Simulation summary

Calculations on anatase TiO2 (under biaxial strain of -1.2% in the (001) plane) with PBE0 yield a calculated electronic band gap of 4.5 eV. In the lab, unstrained TiO2 (anatase, I41/amd) shows a band gap of 3.28 eV (commercial powder, 9 m2/g).

With PBEsol+U, we obtain for HfGe3O8 [No. 10] a calculated electronic band gap of 1.0 eV.

With MS2, we obtain for AlBP2 [No. 160] a calculated electronic band gap of 1.0 eV.

With HSE06@PBE, we obtain for Ca2SnO4 [Pbam] (-1.5% uniaxial strain along [001], other dimensions held) a calculated electronic band gap of 4.4 eV. Experiment gives unstrained Ca2SnO4 (Pbam) a band gap of 5.05 eV.

With HSE06@PBE, we obtain for Sr2ZrSnO6 [No. 83] (under biaxial strain of +1% in the (110) plane, other dimensions fixed) a calculated electronic band gap of 5.0 eV.

With HSE06@PBE, we obtain for W4S3Se5 [Cm] a calculated electronic band gap of 1.2 eV.

Calculations on PtPdF8 [No. 5] with HSE06@PBE (remark: doubtful: the step to a band edge, which was taken from another method's bands, may not hold here) yield a calculated electronic band gap of 2.3 eV.

Calculations on K3Sb2Cl9 [No. 150] (under biaxial strain of +3% in the (0001) plane) with r²SCAN yield a calculated electronic band gap of 2.8 eV.

With HSE06@PBE, we obtain for SnWO5 [Pm] (-3.6% uniaxial strain along [001]) a calculated electronic band gap of 2.4 eV.

With r²SCAN, we obtain for Ti3Mo3Al2C4 [No. 164] a calculated electronic band gap of 0.0 eV.

Calculations on CuBiS2 [No. 160] (in the CuBiSe2 lattice) with AM05 yield a calculated electronic band gap of 0.0 eV. Experiment gives unstrained CuBiS2 (Pnma) a band gap of 1.65 eV (approximate value).

With SCAN, we obtain for spinel MgTi2O4 (under 10 GPa) a calculated electronic band gap of 0.0 eV.